Computed values

1. tetragonal MgPd5Zn2 in I4/mmm, #139, (100) slab, t_film = 10.2 Å: DFT-r2SCAN mean nearest-neighbour distance 2.600 Å, film thickness t from the outermost nuclear positions 8.425 Å, smallest interatomic separation 2.515 Å
2. orthorhombic In4GaN5 in Imm2, #44, (100) slab, t_film = 6.9 Å: DFT-HSE06 mean nearest-neighbour distance 2.016 Å, film thickness t from the outermost nuclear positions 5.414 Å, smallest interatomic separation 1.848 Å
3. cubic MgSc2Ir in Fm-3m, #225, (110) slab, t_film = 7.0 Å: DFT-r2SCAN mean nearest-neighbour distance 2.799 Å, film thickness t from the outermost nuclear positions 5.952 Å, smallest interatomic separation 2.668 Å
4. Cs2TlSb in Imm2, (100) surface, 13.8 Å film: DFT-r2SCAN mean nearest-neighbour distance 3.357 Å, film thickness t from the outermost nuclear positions 15.16 Å, smallest interatomic separation 2.803 Å
5. trigonal IrAg2CuAl4 in P3m1, #156, (11-20) slab, t_film = 8.4 Å: DFT-r2SCAN mean nearest-neighbour distance 2.526 Å, film thickness t from the outermost nuclear positions 7.139 Å, smallest interatomic separation 2.386 Å
6. LaYCu2O4 in P-3m1, (11-20) surface, 3.7 Å film: DFT-HSE06 mean nearest-neighbour distance 1.886 Å, film thickness t from the outermost nuclear positions 2.036 Å, smallest interatomic separation 1.787 Å
7. orthorhombic Sr2SiO4 in Fddd, #70, (010) slab, t_film = 7.6 Å: DFT-HSE06 mean nearest-neighbour distance 1.853 Å, film thickness t from the outermost nuclear positions 6.922 Å, smallest interatomic separation 1.623 Å
8. monoclinic V2NiSi2 in C2/m, #12, (001) slab, t_film = 7.6 Å: DFT-r2SCAN mean nearest-neighbour distance 2.315 Å, film thickness t from the outermost nuclear positions 6.261 Å, smallest interatomic separation 2.170 Å
9. tetragonal LaPb in I4_1/amd, #141, (001) slab, t_film = 11.0 Å: DFT-r2SCAN mean nearest-neighbour distance 3.362 Å, film thickness t from the outermost nuclear positions 8.623 Å, smallest interatomic separation 3.361 Å
10. tetragonal HfAgGe2 in P4/nmm, #129, (100) slab, t_film = 7.7 Å: DFT-r2SCAN mean nearest-neighbour distance 2.665 Å, film thickness t from the outermost nuclear positions 6.281 Å, smallest interatomic separation 2.634 Å
11. BaMgAu2, (11-20) thin film, ca. 14 Å thick, in the ordered crystal's own setting, outermost Au sites occupied by Cu: DFT-PBEsol mean nearest-neighbour distance 2.800 Å, separation of the outermost nuclei along the surface normal 11.68 Å, nearest-neighbour separation between a substitutional atom and the host film 2.571 Å
12. Hf3RhPd2Al3, (10-10) thin film, ca. 12 Å thick, in the ordered crystal's own setting, outermost Pd sites occupied by Ag: DFT-PBEsol mean nearest-neighbour distance 2.619 Å, separation of the outermost nuclei along the surface normal 10.64 Å, nearest-neighbour separation between a substitutional atom and the host film 2.645 Å
13. cubic TaW in Fd-3m, #227, (311) slab, t_film = 7.7 Å: DFT-r2SCAN mean nearest-neighbour distance 2.613 Å, film thickness t from the outermost nuclear positions 6.957 Å, smallest interatomic separation 2.494 Å
14. rhombohedral GeRhTe3 in R-3, #148, ultrathin sheet, 3 layers thick: HSE06+D3 mean nearest-neighbour distance 2.566 Å, separation of the outermost nuclei along the surface normal 16.82 Å, mean interlayer distance 6.781 Å
15. tetragonal CaPdPtGe2 in P4/nmm, #129, (100) slab, t_film = 8.6 Å: DFT-r2SCAN mean nearest-neighbour distance 2.577 Å, film thickness t from the outermost nuclear positions 6.890 Å, smallest interatomic separation 2.427 Å
16. Mg6Bi2N in Fm-3m, (111) surface, 20.8 Å film: DFT-r2SCAN mean nearest-neighbour distance 2.403 Å, film thickness t from the outermost nuclear positions 18.58 Å, smallest interatomic separation 2.155 Å
17. orthorhombic Mg8Au3Bi2 in Cmmm, #65, (010) slab, t_film = 21.9 Å: DFT-r2SCAN mean nearest-neighbour distance 2.786 Å, film thickness t from the outermost nuclear positions 21.50 Å, smallest interatomic separation 2.666 Å
18. ZrTiSi in P4/nmm, (100) surface, 3.8 Å film: DFT-r2SCAN mean nearest-neighbour distance 2.592 Å, film thickness t from the outermost nuclear positions 1.939 Å, smallest interatomic separation 2.575 Å
19. monoclinic ScGaN2 in C2/m, #12, (010) slab, t_film = 4.6 Å: DFT-r2SCAN (remark: doubtful: the cell's symmetry or starting geometry may have kept it from a lower structure) mean nearest-neighbour distance 2.029 Å, film thickness t from the outermost nuclear positions 3.075 Å, smallest interatomic separation 1.970 Å
20. trigonal V2W in P-3m1, #164, (10-10) slab, t_film = 7.3 Å: DFT-r2SCAN mean nearest-neighbour distance 2.439 Å, film thickness t from the outermost nuclear positions 5.803 Å, smallest interatomic separation 2.361 Å
21. hexagonal MoPd5 in P-62m, #189, (10-10) slab, t_film = 12.4 Å: DFT-r2SCAN mean nearest-neighbour distance 2.708 Å, film thickness t from the outermost nuclear positions 11.00 Å, smallest interatomic separation 2.662 Å
22. AgCd2GaS4 in I-42m, (100) surface, 5.7 Å film: DFT-HSE06 mean nearest-neighbour distance 2.318 Å, film thickness t from the outermost nuclear positions 5.891 Å, smallest interatomic separation 2.203 Å
23. rhombohedral PdNiF6 in R-3, #148, (10-10) slab, t_film = 5.7 Å: DFT-r2SCAN mean nearest-neighbour distance 1.844 Å, film thickness t from the outermost nuclear positions 6.188 Å, smallest interatomic separation 1.724 Å
24. orthorhombic TiCo in Pnma, #62, (010) slab, t_film = 10.2 Å: DFT-r2SCAN mean nearest-neighbour distance 2.354 Å, film thickness t from the outermost nuclear positions 8.132 Å, smallest interatomic separation 2.306 Å
25. orthorhombic Na3Ca2BiO6 in Fddd, #70, (001) slab, t_film = 14.9 Å: DFT-HSE06 mean nearest-neighbour distance 2.219 Å, film thickness t from the outermost nuclear positions 13.13 Å, smallest interatomic separation 2.076 Å
26. orthorhombic La3Al2Sn2 in Immm, #71, (010) slab, t_film = 9.1 Å: DFT-r2SCAN mean nearest-neighbour distance 2.922 Å, film thickness t from the outermost nuclear positions 7.083 Å, smallest interatomic separation 2.541 Å
27. orthorhombic Hf2N in Pnnm, #58, (010) slab, t_film = 5.4 Å: DFT-r2SCAN mean nearest-neighbour distance 2.165 Å, film thickness t from the outermost nuclear positions 4.168 Å, smallest interatomic separation 2.091 Å
28. TeAsCl in P63mc, sheet, 1 layer: r2SCAN+D3(BJ) mean nearest-neighbour distance 2.737 Å, separation of the outermost nuclei along the surface normal 3.148 Å, lattice constant a 3.891 Å
29. Zr4Co in Ibam, (010) surface, 18.9 Å film: DFT-r2SCAN mean nearest-neighbour distance 2.664 Å, film thickness t from the outermost nuclear positions 17.31 Å, smallest interatomic separation 2.522 Å
30. MgYPt4Al2 in R-3m, (11-20) surface, 6.4 Å film: DFT-r2SCAN mean nearest-neighbour distance 2.582 Å, film thickness t from the outermost nuclear positions 5.119 Å, smallest interatomic separation 2.489 Å
31. tetragonal Zr2TiNb2N5 in I4mm, #107, (110) slab, t_film = 6.6 Å: DFT-r2SCAN mean nearest-neighbour distance 2.126 Å, film thickness t from the outermost nuclear positions 4.745 Å, smallest interatomic separation 1.986 Å
32. Nb8Pt, (110) film, about 14 Å thick, with Ta for the outermost Nb: DFT-PBEsol mean nearest-neighbour distance 2.766 Å, separation of the outermost nuclei along the surface normal 11.23 Å, nearest-neighbour separation between a substitutional atom and the host film 2.747 Å